With r²SCAN, we obtain for W2NbB4 (Immm) an average net Bader charge per Nb atom of 1.45 e, an average net Bader charge per W atom of 0.80 e and an average net Bader charge per B atom of -0.76 e.
Calculations on FeScSi2 (Cmce) with r²SCAN yield an average net Bader charge per Sc atom of 1.50 e, an average net Bader charge per Fe atom of -0.35 e and an average net Bader charge per Si atom of -0.58 e.
Calculations on Mn3Zn10 (Fmm2) with r²SCAN yield an average net Bader charge per Mn atom of 0.29 e and an average net Bader charge per Zn atom of -0.09 e.
Calculations on α-UNa3O4 with r²SCAN+U yield an average net Bader charge per Na atom of 0.87 e, an average net Bader charge per U atom of 2.71 e and an average net Bader charge per O atom of -1.33 e.
With r²SCAN, we obtain for La5Co6 (Cmmm) an average net Bader charge per La atom of 1.16 e and an average net Bader charge per Co atom of -0.97 e.
With r²SCAN, we obtain for InAg3F8 (P1) an average net Bader charge per Ag atom of 1.13 e, an average net Bader charge per In atom of 2.17 e and an average net Bader charge per F atom of -0.70 e.
Calculations on Mo5WV4 (P4/mmm) with r²SCAN yield an average net Bader charge per V atom of 0.66 e, an average net Bader charge per W atom of -0.13 e and an average net Bader charge per Mo atom of -0.50 e.
Calculations on Sr3Ga2(SeO3)6 (R-3c) with r²SCAN yield an average net Bader charge per Sr atom of 1.71 e, an average net Bader charge per Ga atom of 2.07 e, an average net Bader charge per Se atom of 2.04 e and an average net Bader charge per O atom of -1.19 e.
With r²SCAN, we obtain for Sc4C2BiS (P-6m2) an average net Bader charge per Sc atom of 1.70 e, an average net Bader charge per C atom of -2.23 e, an average net Bader charge per Bi atom of -0.93 e and an average net Bader charge per S atom of -1.41 e.
With r²SCAN+U, we obtain for Ti5Mn3Y3Ca5O24 (P1) an average net Bader charge per Ca atom of 1.60 e, an average net Bader charge per Y atom of 2.24 e, an average net Bader charge per Mn atom of 1.82 e, an average net Bader charge per Ti atom of 2.37 e and an average net Bader charge per O atom of -1.33 e.
Calculations on Mg2Pb (Fm-3m) with r²SCAN yield an average net Bader charge per Mg atom of 1.50 e and an average net Bader charge per Pb atom of -3.00 e.
Calculations on Ga2Zn7Ag3 (P2/m) with r²SCAN yield an average net Bader charge per Ag atom of -0.21 e, an average net Bader charge per Zn atom of 0.10 e and an average net Bader charge per Ga atom of -0.04 e.
With r²SCAN, we obtain for As2O5 (P41212) an average net Bader charge per As atom of 2.93 e and an average net Bader charge per O atom of -1.17 e.
Calculations on Bi2Sn3AuCa3 (P-62m) with r²SCAN+rVV10 yield an average net Bader charge per Ca atom of 1.40 e, an average net Bader charge per Au atom of -1.17 e, an average net Bader charge per Sn atom of -0.22 e and an average net Bader charge per Bi atom of -1.18 e.
Calculations on TiCaSi2O7 (C2) with r²SCAN yield an average net Bader charge per Ca atom of 1.63 e, an average net Bader charge per Ti atom of 2.43 e, an average net Bader charge per Si atom of 3.32 e and an average net Bader charge per O atom of -1.53 e.
Calculations on K2InSi4O11H (P2_1/m) with r²SCAN yield an average net Bader charge per K atom of 0.89 e, an average net Bader charge per In atom of 2.08 e, an average net Bader charge per H atom of 0.58 e, an average net Bader charge per Si atom of 3.33 e and an average net Bader charge per O atom of -1.62 e.